* LuScAs2O8 (I-4m2), +1.5% shear strain between [001] and [100]: PBEsol strain energy per atom 0.634 meV atom⁻¹, shear component of the stress tensor 1.124 GPa
* chalcostibite copper antimony disulphide, +1% [001] uniaxial strain: r2SCAN strain energy per atom 0.324 meV atom⁻¹, uniaxial stress (+ tensile, − compressive) 0.485 GPa
* GaAlAs2 (P3m1), +1% biaxial strain in the (0001) plane: PBEsol+D3(BJ) strain energy per atom 2.309 meV atom⁻¹, avg. in-plane stress (+ = tension) 1.653 GPa
* famatinite Cu3SbS4, -2% [100] uniaxial strain: SevenNet-l3i5 (machine-learned potential) strain energy per atom 0.750 meV atom⁻¹, uniaxial stress (+ tensile, − compressive) -0.581 GPa
* YHBr2 (#194), ε_biax = -1.2% in the (0001) plane: PET-MAD-S 1.6+D3(BJ) (machine-learned potential) strain energy per atom 2.643 meV atom⁻¹, avg. in-plane stress (+ = tension) -1.642 GPa
* Hg5Se4Te (#160), -2.4% [0001] uniaxial strain: SevenNet-0 (machine-learned potential) strain energy per atom 1.927 meV atom⁻¹, uniaxial stress (+ tensile, − compressive) -0.789 GPa
* Li2ClI (#122), ε_biax = +1.5% in the (001) plane: LDA strain energy per atom 0.517 meV atom⁻¹, avg. in-plane stress (+ = tension) 0.212 GPa
* B2PSb (#160), +1% [0001] uniaxial strain: LDA strain energy per atom 1.389 meV atom⁻¹, uniaxial stress (+ tensile, − compressive) 3.030 GPa
* CaAgSeCl (#166), ε_biax = -1.5% in the (0001) plane: optB88-vdW strain energy per atom 1.594 meV atom⁻¹, avg. in-plane stress (+ = tension) -0.677 GPa
* Cd2HgSeTe2 (#8), sheared by +2.25% between the [001] and [010] axes: PBEsol strain energy per atom 0.972 meV atom⁻¹, shear component of the stress tensor 0.445 GPa
* AuInS2 (#166), under uniaxial strain of +2% in the [0001] direction, other dimensions fixed: PBEsol strain energy per atom 6.857 meV atom⁻¹, uniaxial stress (+ tensile, − compressive) 4.710 GPa
* Cd2SSe (#160), ε_biax = -3% in the (0001) plane: PET-OMat-S (machine-learned potential) strain energy per atom 13.87 meV atom⁻¹, avg. in-plane stress (+ = tension) -2.698 GPa
* W2AlC (#194), ε_biax = -0.75% in the (10-10) plane: PET-MAD-S 1.6 (machine-learned potential) strain energy per atom 1.947 meV atom⁻¹, avg. in-plane stress (+ = tension) -3.149 GPa
* reidite (ZrSiO4) (I41/a), +2.4% biaxial strain in the (001) plane, other dimensions held: PET-OMAD-S+D3(BJ) (machine-learned potential) strain energy per atom 20.66 meV atom⁻¹, avg. in-plane stress (+ = tension) 13.56 GPa
* Al4P3As (#121), under uniaxial strain of +2.4% in the [001] direction, other dimensions fixed: LDA strain energy per atom 4.585 meV atom⁻¹, uniaxial stress (+ tensile, − compressive) 3.010 GPa
* wurtz-kesterite CZSiS, ε_biax = +1.5% in the (001) plane: PET-MAD-S 1.6+D3(BJ) (machine-learned potential) strain energy per atom 3.697 meV atom⁻¹, avg. in-plane stress (+ = tension) 2.202 GPa
* Ba2LaTaO6 (#12), ε_biax = -3% in the (001) plane: r2SCAN strain energy per atom 16.98 meV atom⁻¹, avg. in-plane stress (+ = tension) -5.722 GPa
* LiIn2SbTe2 (#119), ε_biax = -1.5% in the (110) plane: PBEsol strain energy per atom 1.766 meV atom⁻¹, avg. in-plane stress (+ = tension) -0.584 GPa
* copper(I) tetracyanoborate (#215), ε_biax = +2.4% in the (111) plane: N12 strain energy per atom 3.597 meV atom⁻¹, avg. in-plane stress (+ = tension) 1.719 GPa
* calcite calcium carbonate (#167), under biaxial strain of +2.25% in the (10-10) plane, other dimensions fixed: PET-MAD-S 1.6 (machine-learned potential) strain energy per atom 6.833 meV atom⁻¹, avg. in-plane stress (+ = tension) 3.763 GPa
* K2Na2OSe (#99), ε_biax = +0.8% in the (100) plane: PET-OMat-S (machine-learned potential) strain energy per atom 0.497 meV atom⁻¹, avg. in-plane stress (+ = tension) 0.414 GPa
* SiSn (#44), -1.5% [001] uniaxial strain: GFN1-xTB (tight binding) strain energy per atom 0.904 meV atom⁻¹, uniaxial stress (+ tensile, − compressive) -0.659 GPa
* Be2HgZnSe4 (#8), sheared by +1.8% between the [100] and [010] axes: r2SCAN strain energy per atom 0.560 meV atom⁻¹, shear component of the stress tensor 0.467 GPa
* BeCd2ZnTe4 (#160), ε_biax = +3% in the (0001) plane: r2SCAN strain energy per atom 13.19 meV atom⁻¹, avg. in-plane stress (+ = tension) 2.231 GPa